Calculated properties

PBEsol+DMFT gives Cu2NiBa in R-3m a largest screened d-shell local moment in the paramagnetic phase of 0.121 μ_B, a largest instantaneous d-electron local moment of 0.942 μ_B and a mass enhancement m*/m of 1.296.
PBEsol+DMFT gives Fe2MnPd in Fm-3m (at 5 GPa) a largest screened d-shell local moment in the paramagnetic phase of 2.792 μ_B and a largest instantaneous d-electron local moment of 3.201 μ_B.
PBEsol+DMFT predicts that PtV in P4/nmm has a largest screened d-shell local moment in the paramagnetic phase of 0.259 μ_B, a largest instantaneous d-electron local moment of 1.891 μ_B and a mass enhancement m*/m of 1.274.
PBEsol+DMFT predicts that Mo2WS2Se4 in P3m1 has a largest screened d-shell local moment in the paramagnetic phase of 0.006 μ_B and a largest instantaneous d-electron local moment of 1.751 μ_B.
PBEsol+DMFT predicts that BiIn2Au3Co2 in Pmm2 has a largest screened d-shell local moment in the paramagnetic phase of 1.138 μ_B, a largest instantaneous d-electron local moment of 1.659 μ_B and a mass enhancement m*/m of 3.328.
PBEsol+DMFT predicts that Ti2V2O7 in Fd-3m has a largest screened d-shell local moment in the paramagnetic phase of 2.004 μ_B and a largest instantaneous d-electron local moment of 2.177 μ_B.
PBEsol+DMFT gives InAuNi2 in Pm-3m a largest screened d-shell local moment in the paramagnetic phase of 0.097 μ_B, a largest instantaneous d-electron local moment of 0.966 μ_B and a mass enhancement m*/m of 1.513.
PBEsol+DMFT gives CoMn3 in P63/mmc (at 2 GPa) a largest screened d-shell local moment in the paramagnetic phase of 0.321 μ_B, a largest instantaneous d-electron local moment of 2.042 μ_B and a mass enhancement m*/m of 1.464.
PBEsol+DMFT predicts that Fe2SnSi in P4/mmm has a largest screened d-shell local moment in the paramagnetic phase of 0.212 μ_B, a largest instantaneous d-electron local moment of 1.660 μ_B and a mass enhancement m*/m of 1.400.
PBEsol+DMFT predicts that Au6PdCr in C2/m has a largest screened d-shell local moment in the paramagnetic phase of 4.465 μ_B and a largest instantaneous d-electron local moment of 4.530 μ_B.
PBEsol+DMFT gives InFeMn6O2 in Fm-3m a largest screened d-shell local moment in the paramagnetic phase of 3.682 μ_B and a largest instantaneous d-electron local moment of 3.815 μ_B.
PBEsol+DMFT gives NbHfN in P4/nmm a largest screened d-shell local moment in the paramagnetic phase of 0.093 μ_B, a largest instantaneous d-electron local moment of 1.707 μ_B and a mass enhancement m*/m of 1.075.
PBEsol+DMFT gives Mn2FeGe in P4/mmm a largest screened d-shell local moment in the paramagnetic phase of 2.143 μ_B and a largest instantaneous d-electron local moment of 2.739 μ_B.
PBEsol+DMFT gives RuNb2 in I4/mmm a largest screened d-shell local moment in the paramagnetic phase of 0.142 μ_B, a largest instantaneous d-electron local moment of 1.728 μ_B and a mass enhancement m*/m of 1.151.
PBEsol+DMFT gives MoPt2 in Immm a largest screened d-shell local moment in the paramagnetic phase of 0.095 μ_B, a largest instantaneous d-electron local moment of 1.787 μ_B and a mass enhancement m*/m of 1.082.
PBEsol+DMFT gives Ga2Ir3Fe in P4/mmm (+2% (110) biaxial strain) a largest screened d-shell local moment in the paramagnetic phase of 2.883 μ_B and a largest instantaneous d-electron local moment of 3.030 μ_B.